We ran r2SCAN-L on monoclinic yttrium indium gallium phosphide Y6In2GaP3 (space group C2/m) (biaxial ε∥ = +1%, (010) plane) and found that its calculated band gap is 0.00 eV.